DFT results

Calculations on an adatom of Co on free-standing monolayer 2H-WSe2 with r2SCAN+rVV10 (remark: not checked against measurements) yield a ΔHf for q = 0 with hcp Co as the reservoir of 3.18 eV. Calculations on P on N's site in free-standing monolayer h-BN with DFT-HSE06 (remark: depends on the cell's size; not checked against measurements) yield a formation energy when neutral (from black P and N2 gas) of 4.03 eV.